Simulation summary

With PBEsol, we obtain for Vac_P[0] (next to 3 Ga and 1 In) in Ga₅InP₃As₃ (Pmm2) (calculated in a cell of 24 atoms) (remark: doubtful) a total magnetic moment per cell of 0.444 Bohr magnetons and a maximum atom-resolved spin moment of 0.043 Bohr magnetons. With r²SCAN+D4, we obtain for K₄Cs₂I₅Br (Amm2) a hole effective mass (harmonic mean over directions) of 1.245 m₀ and a ΔH_mix relative to CsK₂Br₃ (I4/mmm) and CsK₂I₃ (I4/mmm) of 10.36 meV per atom. Calculations on Ga_Hg in Hg₂CdTe₃ (F222) (on 1 of 10 sublattice sites) with BEEF-vdW yield a near-Fermi-level density of states (DOS, window half-width ≈ 0.4 eV) of 0.374 states/eV per atom. With vdW-DF-cx, we obtain for a (111)-oriented surface of Ni₃Rh (Pm3̄m) (film 4.1 angstroms in thickness) a near-Fermi-level density of states (DOS, window half-width ≈ 0.2 eV) of 1.627 states/eV per atom, a spin polarisation of the electronic states near the Fermi level of -60.79 % and a maximum atom-resolved spin moment of 0.887 Bohr magnetons.